Computed values

Calculations on Li3LuF6 [R-3] with r2SCAN meta-GGA yield a net magnetic moment of 0.00 μB per atom.

Calculations on Rh2VSn [Fm-3m] with GGA-PBE yield a density of 9.94 g/cm³, an energy above competing phases of 112 meV/atom, a cohesive energy of 5.31 eV/atom and a states at Fermi level of 1.39 per eV per atom.

As measured, NiO (rock salt, Fm-3m) has a band gap of 3.7 eV. Calculations on rock-salt NiO (double counting: following, kelvin: 600) with PBEsol+DMFT at 600 K, paramagnetic yield a gap of the paramagnet by DMFT of 4.3 eV, a paramagnet's largest lasting local moment along one axis by DMFT of 1.9 μB and a largest instantaneous local moment along one axis by DMFT of 1.91 μB.

With r2SCAN meta-GGA, we obtain for ScCrC$_2$ [P6$_3$/mmc] (NM calculation) a formation energy of -0.37 eV per atom.

Calculations on FrPbI$_3$ [Pnma] with r²SCAN+rVV10 yield a net magnetic moment of 0.00 μB per atom.

With GGA-PBE, we obtain for LiAl$_2$B$_6$ [P6/mmm] a density of 2.76 g/cm³, an energy above competing phases of 21 meV/atom, a cohesive energy of 5.25 eV/atom and a states at Fermi level of 0.16 per eV per atom.

With LDA against the same mixture, we obtain for NaLi$_2$Cl$_3$ [P4$_2$/mnm] (compare: mixture) an energy in LDA above the mixture of its competing phases of 78 meV per atom.

Calculations on Ca$_2$Pd$_2$Ge [Fdd2] with r2SCAN meta-GGA yield a formation energy of -0.82 eV per atom.